Formula & Symmetry & Functional & Reflectance (450 nm) [%] & Reflectance (550 nm) [%] & Reflectance (633 nm) [%] & Reflectance (650 nm) [%] \\
\hline
Y$_{2}$Ni$_{3}$CuGa$_{4}$ & P-4m2 & DFT (r2SCAN) & 47 & 55 & 64 & 64 \\